Calculated properties

At the HSE06 ΔSCF on r²SCAN+rVV10 geometries level, an N atom (bonded to 2 C and Zr, and to Hf of the surface) of intact adsorbed ZrCp(NMe2)3 on amorphous HfO2 surface with OH at an areal density of 6.7 nm⁻² (coverage 0.84 per nm²) (remark: not checked against measurements; one small patch, and a learned potential made the glass; a bond of the surface opens) shows a ΔE_B(N 1s) referenced to the mean of 3 N atoms bonded to 2 C and Zr in gas-phase CpZr(NMe2)3 of -0.14 eV. At the PBEsol ΔSCF on r²SCAN+rVV10 geometries level, an N atom (in C9H24HfN3; bonded to 2 C and Hf) of reacted Hf(NEtMe)4 (split into C9H24HfN3 (on Al and N) and C3H8N (on Al)) on bare AlN(10-10) (coverage 0.59 per nm²) (remark: not checked against measurements; other products may be lower) shows a change in N 1s binding energy from its value for N bonded to 2 C and one Hf in tetrakis(ethylmethylamido)hafnium(IV) vapour of 0.14 eV.